First-principles data

PET-OMAD-S (machine-learned potential) predicts that Ag2SiSTe2 (Cmc21) has an elastic Debye temperature θ_D of 169.6 K.
r²SCAN gives the neutral B self-interstitial (Bᵢ) in W₃CoB₃ (Cmcm) (42-atom supercell) a DOS within ~0.4 eV of E_F of 0.368 states/eV per atom.
r²SCAN predicts that a substitutional Mo impurity at the Ti site (Mo_Ti) in TiNb₂Al₂ (P4/mbm) (1/6 substitution) has a DOS within ~0.4 eV of E_F of 0.651 states/eV per atom.
PBEsol predicts that neutral interstitial C (Cᵢ) in MgY₈S₄ (C2/m) (26-atom host supercell, chemical potentials taken from the elemental phases) (remark: doubtful: it relaxed to a cell whose proportions differ from the given one's by over 8%) has a ΔE_f of -0.9 eV.
LDA predicts that Ba₃SrTaNbO₉ (P3m1) (remark: doubtful: it includes the strain energy of another functional's geometry) has a ΔH_f of -3.3 eV per atom.
vdW-DF-cx gives K₂AuBr₅ (C2/m) (remark: doubtful) a CBM effective mass of 0.26 m0.
r2SCAN+D3(BJ) gives a substitutional Al impurity at the Si site (Al_Si) (next to 2 Hf, 2 Mo and 2 Pt) in HfMoPt₄Si₆ (Pm) (1/12 substitution) a DOS within ~0.4 eV of E_F of 0.291 states/eV per atom.
HSE06 predicts that Hf₄CuP (P4/mcc) (remark: doubtful: it includes the strain energy of another functional's geometry) has a ΔH_f of -0.5 eV per atom.